We ran optB88-vdW on PdAl2 (space group #225) (+3.6% biaxial (001) strain at constant perpendicular cell length) and found that its density of states within about 0.2 eV of the Fermi level is 0.413 states/eV per atom, its mean Fermi velocity is 10.22 10⁵ m/s, its energy relative to the unstrained cell is 29.26 meV/atom and its mean in-plane stress, positive in tension is 6.525 GPa.
When Y2TiInN (space group P4/mmm) (on the lattice of Y2HfInN) is calculated with DFT (r2SCAN), the density of states within about 0.2 eV of the Fermi level is 0.411 states/eV per atom, the spin polarisation near the Fermi level is 29.29 %, the largest spin moment on one atom is 1.064 μB, the Drude plasma energy (mean over directions) is 2.085 eV, the Drude plasma energy (in the basal plane) is 1.893 eV and the Drude plasma energy (along c) is 2.424 eV.
We ran DFT (LDA) on Hf2InC MAX phase (pressurized to 4 GPa) and found that its density of states within about 0.2 eV of the Fermi level is 0.240 states/eV per atom.
We ran hybrid DFT (HSE06) on LuZr3 (space group P-6m2) and found that its density of states within about 0.2 eV of the Fermi level is 0.778 states/eV per atom, its mean Fermi velocity is 3.130 10⁵ m/s, its shear modulus (Hill average) is 49.70 GPa, its Young's modulus (Hill average) is 123.5 GPa, its elastic constant C11 is 153.2 GPa and its elastic constant C12 is 47.83 GPa.
When Ti2W (space group #164) is calculated with rev-vdW-DF2, the density of states within about 0.2 eV of the Fermi level is 1.419 states/eV per atom and the mean Fermi velocity is 2.750 10⁵ m/s.
We ran DFT (LDA) on CaMgYWO6 (space group #8) and found that its density of states within about 0.2 eV of the Fermi level is 0.483 states/eV per atom.
We ran hybrid DFT (HSE06) on W3Ru (space group #71) and found that its density of states within about 0.2 eV of the Fermi level is 0.629 states/eV per atom and its mean Fermi velocity is 4.881 10⁵ m/s.
When LuCoIn5 (space group #123) is calculated with AM05, the density of states within about 0.2 eV of the Fermi level is 0.360 states/eV per atom.
When Y2Sc2Ge2N (space group #139) is calculated with DFT (LDA), the density of states within about 0.2 eV of the Fermi level is 0.774 states/eV per atom.
We ran optB88-vdW on HfCu5Al4 (space group #123) and found that its density of states within about 0.2 eV of the Fermi level is 0.364 states/eV per atom.
We ran DFT (r2SCAN) on SrCu4In (space group F-43m) and found that its density of states within about 0.2 eV of the Fermi level is 0.426 states/eV per atom, its Drude plasma energy (mean over directions) is 4.779 eV and its resistivity times mean free path, ρλ (mean over directions) is 13.09 10⁻¹⁶ Ω m².
We ran DFT (LDA) on BaRh2Cd (space group #166) and found that its density of states within about 0.2 eV of the Fermi level is 0.584 states/eV per atom.
When Sr2PtZn (space group P4/mmm) is calculated with DFT-PBEsol, the density of states within about 0.2 eV of the Fermi level is 0.585 states/eV per atom, the shear modulus (Hill average) is 21.89 GPa, the Young's modulus (Hill average) is 55.90 GPa, the Drude plasma energy (mean over directions) is 5.019 eV, the Drude plasma energy (in the basal plane) is 4.915 eV and the Drude plasma energy (along c) is 5.221 eV.
We ran GAM on Pd2AgAs (space group #225) (at the lattice parameters of Pd2AgSb) and found that its density of states within about 0.2 eV of the Fermi level is 0.479 states/eV per atom and its mean Fermi velocity is 5.736 10⁵ m/s.
We ran DFT (LDA) on Sc4S (space group #166) (pressurized to 1 GPa) and found that its density of states within about 0.2 eV of the Fermi level is 1.297 states/eV per atom.
When VSTe (space group #156) is calculated with HSE06+D3(BJ), the density of states within about 0.2 eV of the Fermi level is 0.268 states/eV per atom, the spin polarisation near the Fermi level is 31.99 % and the largest spin moment on one atom is 1.716 μB.
When BaPtCu (space group #187) is calculated with HSEsol+SOC, the density of states within about 0.2 eV of the Fermi level is 0.301 states/eV per atom and the mean Fermi velocity is 7.774 10⁵ m/s.
We ran SCAN on CaLaS2 (space group #166) (at the lattice parameters of CaYS2) and found that its density of states within about 0.2 eV of the Fermi level is 0.340 states/eV per atom and its mean Fermi velocity is 6.292 10⁵ m/s.
We ran DFT-PBEsol on Hf4PtRh (space group #123) and found that its density of states within about 0.2 eV of the Fermi level is 0.677 states/eV per atom, its shear modulus (Hill average) is 64.45 GPa, its Young's modulus (Hill average) is 170.8 GPa, its elastic constant C11 is 242.1 GPa, its elastic constant C12 is 133.7 GPa and its elastic constant C13 is 131.8 GPa.
We ran BLYP on Ni3Si (space group #139) and found that its density of states within about 0.2 eV of the Fermi level is 0.567 states/eV per atom and its mean Fermi velocity is 4.099 10⁵ m/s.
We ran r2SCAN+SOC on SrMgAu2Sn2 (space group P-3m1) (on the lattice of SrMgAu2Ga2) and found that its density of states within about 0.2 eV of the Fermi level is 0.335 states/eV per atom.
When Sc3Pd2Cu (space group #123) is calculated with hybrid DFT (HSE06) (remark: doubtful: the average over energy may be far from the value at the Fermi level itself, and can even change the other way), the density of states within about 0.2 eV of the Fermi level is 0.448 states/eV per atom.
When CdAgBi (space group #186) (at the lattice parameters of SrAgBi) is calculated with vdW-DF-cx+U, the density of states within about 0.2 eV of the Fermi level is 0.329 states/eV per atom.
When ordered Ta0.5Nb0.5C (space group #59) is calculated with DFT (LDA), the density of states within about 0.2 eV of the Fermi level is 0.333 states/eV per atom.